DFT results

According to B3LYP-D4/C-PCM, the first intermediate in the aqueous cleavage of the Si-O bond of Si(OH)3-OB(OH)3⁻ (a cluster model of borosilicate glass) by H3PO4 (3 further explicit waters, etchant at 1 mol/L, associative path; at this point: adduct) has a Si-O distance (bond to the leaving group) of 1.672 Å. At the B3LYP-D4/C-PCM level, the first transition state in the aqueous cleavage of the Si-O bond of Si(OH)2F-OSi(OH)3 (a cluster model of SiO2) by HF with HCl (3 further explicit waters, etchant at 1 mol/L, its parts already together, associative path; at this point: Si-F forms and H transfer) shows a Si-O distance (bond to the leaving group) of 1.622 Å, a magnitude of the imaginary frequency of 209 cm-1, a Si-F distance (forming bond) of 2.231 Å and an angle between the forming bond and the bond to the leaving group of 84 degrees. According to B3LYP-D4/C-PCM, the second transition state in the aqueous cleavage of the Si-O bond of Si(CH2Cl)(OH)2-OSiH3 (a cluster model of a low-k film or a silane's monolayer) by HF (3 further explicit waters, etchant at 1 mol/L, associative path; at this point: H transfer) has a Si-O distance (bond to the leaving group) of 1.869 Å and a magnitude of the imaginary frequency of 419 cm-1. According to B3LYP-D4/C-PCM, the third transition state in the aqueous cleavage of the Si-O bond of Si(OH)3-OGe(OH)3 (a cluster model of SiGe's oxide) by acid hydrolysis with H3O⁺ (3 further explicit waters, etchant at 1 mol/L, associative path; at this point: Si-O breaks) has a Si-O distance (bond to the leaving group) of 2.240 Å and a magnitude of the imaginary frequency of 122 cm-1.